Computed values

crystal  space group  case  method  maximum atom-resolved spin moment [Bohr magnetons]
BaVSn2F8  P-1  (010) surface, 11.0 Å film  r2SCAN  2.336
MoOCl3  C2  -  LDA  0.722